First-principles data

At the PBEsol ΔSCF on r2SCAN+rVV10 geometries level, an F atom (in ClF2; bonded to Cl; F-Cl 1.65 Å) of reacted ClF3 (split into ClF2 (on O) and F (on Hf)) on fluorinated monoclinic HfO2(001) surface with 7.6 bridging F atoms per nm² (areal coverage of 0.95 per square nanometer) (remark: not checked against measurements; one of several forms of this termination; the surface is metastable, as it has a lower form; other products may be lower; less sure, as electrons probably drifted into a level that the hole pulls down) shows a core-level F 1s binding-energy shift (relative to F bonded to Cl in gaseous ClF3, a mean over 3 such atoms) of -0.81 eV.

According to r2SCAN-D4/SMD//B3LYP-D4, the water-induced splitting of the Si–N linkage of SiF3-NHSiH3 (a molecular model of silicon nitride) in aqueous media (no added explicit water, 1 mol L⁻¹ etchant, associative reaction path) (remark: this method missed its lab check; ωB97M-V's Si-N barriers are far below those from measured etch rates) has a Gibbs energy barrier at 25 °C (largest rise from the reactants or any minimum reached first) of 93.0 kJ/mol and a log10 of the Eyring rate per bond in s⁻¹ (25 °C, in pure water) of -3.5.

According to r²SCAN, InAlP2:Se (space group P-4m2) with Se substituting 3.12% of P, [Se_P] = 6.8×10²⁰ cm⁻³ (ordered alloy supercell, periodic charge-neutral doping, pristine r2SCAN lattice constants, SOC not included) (remark: not checked against measurements) has a band velocity relative to the undoped band's (corrected for the array's band folding, at the Fermi surface) of 1, a spectral weight kept by the unfolded band (at the Fermi surface) of 89 %, a share of the band on Se (at the Fermi surface) of 2.9 % and a share of the band on the replaced atom before doping (at the Fermi surface) of 1.2 %.

At the r2SCAN+rVV10 level, t-phase ZrO2 (P42/nmc) with 6.25% Nd (cation-site basis) and 1.56% compensating O vacancies (O-site basis) (-2% biaxial strain relative to the polar phase's (111) plane, lowest-energy orientation for this phase, one Zr30Nd2O63 SQS cell) (remark: this method missed its lab check; the tetragonal cell is distorted, and is tetragonal only on average) shows a mean static permittivity (at fixed strain) of 48.2, a static permittivity normal to the film (at fixed strain, with its fourfold axis at about 55° to the film's normal) of 70.7, a lowest principal static permittivity (at fixed strain) of 24.1, a middle principal static permittivity (at fixed strain) of 31.9 and a highest principal static permittivity (at fixed strain) of 88.6.

At the r²SCAN level, Ge on Al's site next to Zr on Al's site in wurtzite AlN [P63mc] (in its lowest form at each charge) (remark: the pair may not be bound; its two charges lie on unlike sites or axes; not checked against measurements) shows a transition level above valence band (+2/0) of 3.28 eV, a pressure coefficient of the transition level's height above the valence band (+2/0) of 17 meV/GPa and a pressure coefficient of the transition level's depth below the conduction band (+2/0) of 25 meV/GPa.

According to harmonic transition-state theory on rev-vdW-DF2, the reaction CH2NH2* → CHNH2* + H* on Ni/Si-terminated NiSi(010) (axes b < a < c) (remark: this method missed its lab check on barriers) has a log10 of the forward rate constant in s⁻¹ (200 °C) of 0.3, a log10 of the forward rate constant in s⁻¹ (300 °C) of 2.7, a log10 of the forward rate constant in s⁻¹ (400 °C) of 4.4 and a log10 of the backward rate constant in s⁻¹ (300 °C, per site at unit coverages) of 4.4.

According to r2SCAN with HSE06 band edges, an interstitial Ag atom (Ag_i) in zinc-blende boron nitride (remark: a lower state may be missing; not converged with the cell's size; less sure for a partly filled d or f shell; the host's gap may be too narrow; the guest may have taken a host atom's site) has a transition level above valence band (+1/-1) of 3.11 eV and a transition level below conduction band (+1/-1) of 2.68 eV.

At the HSE06-D3(BJ)//r2SCAN+rVV10 level, the ligand transfer F* + AlCl2(CH3) → Cl* + AlFCl(CH3), which hands Cl to a top Al atom (originally bonded to 2 O and 2 F) on amorphous Al2O3 with 7.2 F/nm² (surface unit cell of 1.11 nm²) (remark: not checked against measurements; one patch of a glass that a learned potential made; the surface is metastable, as it has a lower form) shows an adsorption energy before reaction (negative if bound) of -2.00 eV, a reaction energy (from the separated reactants to the separated products) of -0.04 eV, a reaction energy (from the separated reactants to the adsorbed products, before desorption) of -1.53 eV and a desorption energy of the gaseous product of 1.48 eV.

According to PBEsol ΔSCF on r2SCAN+rVV10 geometries, a C atom (bonded to 3 H and N; one of 4 alike) of intact adsorbed SiMe2(NMe2)2 on clean In0.5Ga0.5As(110) surface (areal coverage of 0.69 per square nanometer) (remark: its lab check passed, but had no case like this; the alloy is an ordered stand-in) has a core-level C 1s binding energy (from the vacuum level of the adsorbate-free surface, calibrated to one measured line) of 290.76 eV.

According to HISS, the Cl-decorated V_O near the interface of HfO2/SiO2/Si(001) (interface 1 (upper Si(001) against SiO2) + 0.1 Å into a-SiO2) (remark: one site in one model; shallow levels aren't counted; the passivant doesn't stay bonded at the defect; its depth differs with its charge) has a stable charge across the gap of Si of -1 e.

At the binary-encounter-Bethe (BEB) theory on G0W0 levels//ωB97X-D3(BJ) level, gaseous GaMe(OMe)2 (name: dimethoxo(methyl)gallium) (remark: not checked against measurements) shows a total electron-impact ionization cross section at 100 eV of 15.7 Å², a total electron-impact ionization cross section at 200 eV of 13.0 Å², a total electron-impact ionization cross section at 500 eV of 8.07 Å² and a total electron-impact ionization cross section at 1000 eV of 5.04 Å².

According to PBEsol on HSE06 geometries, Ag on Si's site in beta-Si3N4 [P63/m] (charge 0, spin 3/2, about Cs symmetry, nucleus: Si with 4 N at 1.67 to 1.75 Å, 3.61 Å from the atom with the most spin, mean of 2 alike) has a net spin on the atom (in its Voronoi cell) of 0.013 electrons.

At the rev-vdW-DF2 level, the band of the Hf-S stretch of SH bonded to Hf (mixed with the torsion of SH bonded to Hf; one mode per cell) at the reacting site after the step O-HfI3* + H2S → O-HfI2(SH)* + HI (earlier: HfI4 binds at O-H and loses I as HI) on OH-terminated α-cristobalite SiO2(101) with 4.9 single Si-OH groups per nm² (1.6 nm² supercell) (remark: not checked against measurements; the product may have lower forms; less sure, as it couples to atoms that were held) shows an infrared intensity (per cell, field normal to the surface) of 0.2 km/mol.

According to r2SCAN+rVV10, a loss peak (mostly the symmetric C-H stretch of CH3 bonded to C) in the infrared difference spectrum (after less before, reacting groups only, field normal to the surface, 20 cm-1 line width) of the step O-H* + O-ZnEt* → (O)2Zn* + C2H6 (earlier: ZnEt2 binds at O-H and loses Et as C2H6) on amorphous InGaZnO4 with 6.9 OH per nm² (1.2 nm² cell) (remark: such values missed their lab check in r2SCAN+rVV10; one small patch, and a learned potential made the glass; the product may have lower forms) has a harmonic wavenumber of 2990 cm-1.

According to ωB97X-D3(BJ), the transition state of the gas-phase ligand exchange Ni(acac)2 + SiH(CH3)3 → NiH(acac) + Si(CH3)3(OC(CH3)(CHC(CH3)(O))) (triplet path; acac: acetylacetonate) has a magnitude of the imaginary frequency of 76 cm-1, a Ni-Si distance (additional bond between the two reactants) of 2.79 Å, a Ni-Si Mayer bond order (additional bond between the two reactants) of 0.22, a total Hirshfeld charge on the first reactant's atoms of 0.10 e and a net spin population on the first reactant's atoms of 1.92.

According to r²SCAN, zirconium(III) nitride [Fm-3m, No. 225] (under uniaxial strain perpendicular to (111), in-plane lattice parameters fixed) (remark: past the first instability in r2SCAN) has a distance between the Zr-N neighbours that the load stretches most (at 18% tensile strain) of 2.438 Å, a distance between the Zr-N neighbours that the load stretches most (at 21% tensile strain) of 2.464 Å, a distance between the Zr-N neighbours that the load stretches most (at 24% tensile strain) of 2.490 Å, a distance between the Zr-N neighbours that the load stretches most (at 27% tensile strain) of 2.516 Å, a distance between the Zr-N neighbours that the load stretches most (at 30% tensile strain) of 2.543 Å and a distance between the Zr-N neighbours that the load stretches most (at 33% tensile strain) of 2.570 Å.

According to B2GP-PLYP-D3(BJ)//ωB97X-D3(BJ), the gas-phase dissociation BMe2(Me-amd) → BMe(Me-amd) + CH3 (Me-amd: N,N'-dimethylacetamidinato) (remark: not checked against measurements) has a bond dissociation energy at 0 K of 3.38 eV.

At the HSE06 on r2SCAN geometries level, an In atom (bonded to 6 O at 2.07 to 2.47 Å) in amorphous In-Ga oxide (In:Ga = 2:1) (defect-free, quenched sample 7) (remark: such values missed their lab check, which had only other elements; a learned potential made the glass; the sign means little, as η is near 1) shows a quadrupole coupling C_Q of ¹¹⁵In of 260 MHz.

At the DD-PBE0 on HSE06 geometries level, substitutional Zn on the Si site (Zn_Si) in zinc-blende Si0.5Ge0.5 [F-43m, No. 216] (an ordered alloy, charge -1, spin 1/2, about Cs symmetry, nucleus: Ge with 3 Si at 2.38 to 2.41 Å and 1 Zn at 2.39 Å, 3.93 Å from the atom with the most spin, mean of 2 alike) (remark: probably depends on the cell's size) shows a net spin on the atom (in its Voronoi cell) of 0.026 electrons.

According to DD-r2SCAN, Ga on a lattice site paired with Sn on a lattice site (Ga_Si–Sn_Si) in elemental silicon (most stable configuration of each charge state) has a relaxation volume (charge 0) of 14.4 Å³, a slope of the formation energy with tensile biaxial strain in the (001) plane (charge 0) of -112 meV/%, a slope of the formation energy with tensile strain under uniaxial stress along [110] (charge 0, minimum over orientations) of -80 meV/% and a slope of the formation energy with tensile strain under uniaxial stress along [110] (charge 0, maximum over orientations) of -25 meV/%.

At the r²SCAN level, B trapped at a vacancy in Au [Fm-3m] (vacancies in equilibrium, under 1 bar each of B2H6 and H2, if no compound forms) (remark: not checked against measurements) shows a log10 of the solubility in B atoms per host atom (100 °C) of -21.8, a log10 of the solubility in B atoms per host atom (400 °C) of -9.3 and a log10 of the solubility in B atoms per host atom (800 °C) of -3.4.

According to r²SCAN, a free-standing 1.84 nm thick (10-10) film of Cu2Al3 [P-3m1] (16 atomic layers, both faces Al-terminated, 300 K, current along [0001]) (remark: not checked against measurements) has a ballistic conductance per width (Fermi level shifted by -0.2 eV) of 8.61 G₀/nm, a ballistic conductance per width (Fermi level shifted by -0.1 eV) of 8.72 G₀/nm, a ballistic conductance per width (Fermi level shifted by +0.1 eV) of 8.29 G₀/nm and a ballistic conductance per width (Fermi level shifted by +0.2 eV) of 7.54 G₀/nm.

At the optB88-vdW//rev-vdW-DF2 level, Al(CH3)2Cl adsorbed on Al-terminated RuAl(100) precovered with 14.9 Al per nm² (1.07 nm² cell) (remark: the same calculation in rev-vdW-DF2 missed its lab check on clean surfaces; the layer is metastable) shows an adsorption energy (negative if bound) of -1.26 eV and a change in adsorption energy from the clean surface (positive if weaker) of 0.53 eV.

According to rev-vdW-DF2//r2SCAN+rVV10, C2H6 adsorbed on bare rutile-phase SnO2(110) (intact molecule, surface coverage 0.78 nm^-2) (remark: depends on the slab's thickness) has an adsorption energy (negative if bound) of -0.42 eV.